Simulation summary

1. amorphous HfO₂ surface with an OH density of 6.7 nm⁻², methoxo(methyl)bis(methylcyclopentadienyl)hafnium adsorbed on a full inhibitor layer of acetic acid (bound by AcOH + OH* → C2H3O2* + H2O; 6.7 per nm²), 1.19 nm² supercell, gas pressure 10 Pa: transition-state theory on rev-vdW-DF2//r2SCAN+rVV10 (remark: not checked against measurements; one patch of a glass that a learned potential made; with estimated vibrations) log10 of the equilibrium site occupancy (fraction of sites) by the intact molecule at 250 °C, neglecting reactions -8.2